DFT results

| compound | symmetry | functional | result |
|---|---|---|---|
| Al₂HgO₄ | Pnnm, #58 | DFT-r2SCAN | ρ 6.95 g cm⁻³; signed distance to the hull of all other phases (positive above) -6 meV atom⁻¹; E_coh 5.20 eV per atom |
| K₂CsP | F4̄3m, #216 | r2SCAN+rVV10 | ρ 2.95 g cm⁻³; signed distance to the hull of all other phases (positive above) 97 meV atom⁻¹; E_coh 1.81 eV per atom |
| PbGe₂I₆ | R3̄m, #166 | r2SCAN+rVV10 | ρ 5.47 g cm⁻³; signed distance to the hull of all other phases (positive above) 12 meV atom⁻¹; E_coh 2.65 eV per atom |
| ordered Mg₀.₅Zn₀.₅Mn₂As₂ | I4̄2m, #121 | DFT-r2SCAN | ρ 4.84 g cm⁻³; E_coh 3.20 eV per atom |